Calculated properties

## TaMo (space group Cmmm), +2.4% shear strain between [100] and [010]
EAM (force field) results
E(ε) − E(0): 3.150 meV/atom
shear stress σs: 2.530 GPa

## ordered In0.4Al0.6P (space group Imm2), (100)-plane biaxial strain: +2%, cell clamped out of plane
GFN1-xTB (tight binding) results
E(ε) − E(0): 9.151 meV/atom
average in-plane stress (tensile positive): 3.015 GPa

## AuPd (space group R-3m), (0001)-plane biaxial strain: +2.25%, cell clamped out of plane
EAM (force field) results
E(ε) − E(0): 17.68 meV/atom
average in-plane stress (tensile positive): 7.447 GPa

## WTaSe2Te2 (space group P3m1), (0001)-plane biaxial strain: +3%, cell clamped out of plane
rev-vdW-DF2 results
remark: doubtful
E(ε) − E(0): 21.42 meV/atom

## B2 NiAl (space group Pm-3m), +1.5% biaxial strain in the (111) plane, other dimensions held
EAM (force field) results
E(ε) − E(0): 6.048 meV/atom
average in-plane stress (tensile positive): 5.487 GPa

## wurtzite InSb (space group P63mc), ε = +1.5% along [1-100], all other strain components zero
PET-OMAD-S (machine-learned potential) results
E(ε) − E(0): 1.739 meV/atom
uniaxial stress σ (positive in tension): 1.056 GPa

## Nb2Ti2CN3 (space group Pmmm), +1% strain applied along the [010] axis
PET-OMAD-S (machine-learned potential) results
E(ε) − E(0): 1.666 meV/atom
uniaxial stress σ (positive in tension): 5.183 GPa

## cubic PbCsBr3, -0.8% strain applied along the [111] axis
MACE-MPA-0 (machine-learned potential) results
E(ε) − E(0): 0.107 meV/atom
uniaxial stress σ (positive in tension): -0.097 GPa

## SnFeMo (space group P63/mmc), (0001) in-plane biaxial strain of -1%
PET-OMat-S (machine-learned potential) results
E(ε) − E(0): 3.117 meV/atom
average in-plane stress (tensile positive): -3.211 GPa

## L1₂-ordered AgPt3, (110) in-plane biaxial strain of +1.5%
PET-OMat-S (machine-learned potential) results
E(ε) − E(0): 6.399 meV/atom
average in-plane stress (tensile positive): 4.269 GPa

## SnSrO3 (space group R-3), ε = -3% along [0001], all other strain components zero
PBEsol results
E(ε) − E(0): 6.718 meV/atom
uniaxial stress σ (positive in tension): -4.729 GPa

## NbTiO4 (space group Pmma), -0.75% strain applied along the [010] axis
r²SCAN results
E(ε) − E(0): 0.129 meV/atom
uniaxial stress σ (positive in tension): -0.408 GPa

## orthorhombic InS, (001) in-plane biaxial strain of -1.5%
PBEsol results
E(ε) − E(0): 3.200 meV/atom
average in-plane stress (tensile positive): -1.531 GPa

## NiCo3B2 (space group Fmm2), -0.75% strain applied along the [010] axis
PET-OMat-S (machine-learned potential) results
E(ε) − E(0): 0.569 meV/atom
uniaxial stress σ (positive in tension): -2.717 GPa

## Co3Pt2Fe3 (space group P-4m2), (001) in-plane biaxial strain of +0.5%
PET-OMat-S (machine-learned potential) results
E(ε) − E(0): 0.415 meV/atom
average in-plane stress (tensile positive): 1.042 GPa

## ordered Al0.75In0.25P (space group Amm2), +0.75% strain applied along the [100] axis
GFN1-xTB (tight binding) results
E(ε) − E(0): 0.351 meV/atom
uniaxial stress σ (positive in tension): 0.633 GPa